First-principles data

r2SCAN+D3(BJ)+SOC predicts that a substitutional Ag impurity at the Ti site in C11b Ti2Pd (1 in every 18 substituted) (remark: doubtful: it includes the strain energy of another functional's geometry) has an energy of substitution of 1.35 eV.
r2SCAN+rVV10 gives a substitutional Au impurity at the Ni site (next to 2 Co, 3 Ni and 6 Si) in Co3 Ni3 Si4 (space group Pmm2) (1 in every 12 substituted) (remark: doubtful: it includes the strain energy of another functional's geometry) an energy of substitution of 1.15 eV.
HSE06 gives S substituting for O (3-fold site) in AgPd2AuO4 (space group P2/m) (1 in 12) an energy of substitution of 0.54 eV.
HSE06 gives a substitutional P impurity at the O site (site 1 of 9) in La4 Lu1 O9 Sc1 (space group Cm) (1 in every 18 substituted) an energy of substitution of 5.16 eV.
OFR2 gives I substituting for Br (site 1 of 2) in CsYIn2Br6 (space group R3) (1 in 18) (remark: doubtful: it includes the strain energy of another functional's geometry) an energy of substitution of 0.52 eV.
r2SCAN gives a substitutional Cl impurity at the N site (4-fold site) in Hf2 N3 Sr1 (space group C2/m) (1 in every 15 substituted) (remark: doubtful) an energy of substitution of 3.12 eV.
r2SCAN gives substitutional Cr in fcc Ni (1 in every 27 substituted) an energy of substitution of 0.30 eV.
PBEsol gives a substitutional Cu impurity at the Ni site in Al4 Co2 Ni1 Ru1 (space group C2) (1 in every 4 substituted) an energy of substitution of 0.83 eV.